First-principles data

## Al(N(CH3)2)3 adsorbed on Al-terminated RuAl(100) precovered with 1.9 (EtCp) per nm², 1.61 nm² cell
optB88-vdW//rev-vdW-DF2 results
remark: the layer has a lower arrangement that the search missed; the search may have missed a lower arrangement of the layer; a rough estimate, and no saddle
energy required to push the molecule through the adsorbed layer, relative to the gas: 0.12 eV

## NbI5 adsorbed on Si-terminated NbSi2(10-12) precovered with 5.2 I per nm², cell cross-section 1.53 nm^2
rev-vdW-DF2 results
remark: a rough estimate, and no saddle; the path's top lies elsewhere
energy required to push the molecule through the adsorbed layer, relative to the gas: 1.38 eV

## W(CH3)6 on Si-terminated tetragonal WSi2(112) in the presence of preadsorbed chlorine (6.4 × 10¹⁴ atoms/cm²), cell cross-section 1.24 nm^2
rev-vdW-DF2 results
remark: the layer has a lower arrangement that the search missed; may include a further rebuilding of the surface; a rough estimate, and no saddle; the path's top lies elsewhere
energy required to push the molecule through the adsorbed layer, relative to the gas: 1.88 eV

## MoO2Cl2 adsorbed on Mo(321) with an Cl precoverage of 7.2 nm⁻², cell cross-section 1.11 nm^2
optB88-vdW//rev-vdW-DF2 results
remark: a rough estimate, and no saddle
energy required to push the molecule through the adsorbed layer, relative to the gas: 0.03 eV

## Ni(CH2CHCH2)2 adsorbed on Si-terminated NiSi2(111) precovered with 7.8 Cl per nm², cell cross-section 1.15 nm^2
rev-vdW-DF2 results
remark: a rough estimate, and no saddle; the path's top lies elsewhere
energy required to push the molecule through the adsorbed layer, relative to the gas: 1.75 eV

## TiCl4/Al3Ti(110) (Al termination, CH3 precoverage 7.1 nm⁻²), cell cross-section 1.4 nm^2
optB88-vdW//rev-vdW-DF2 results
remark: the layer has a lower arrangement that the search missed; the layer is metastable; a rough estimate, and no saddle
energy required to push the molecule through the adsorbed layer, relative to the gas: 0.54 eV

## MoO2Br2 on Si-terminated tetragonal MoSi2(112) in the presence of preadsorbed bromine (6.5 × 10¹⁴ atoms/cm²), cell cross-section 1.24 nm^2
optB88-vdW//rev-vdW-DF2 results
remark: the layer has a lower arrangement that the search missed; a rough estimate, and no saddle
energy required to push the molecule through the adsorbed layer, relative to the gas: 0.15 eV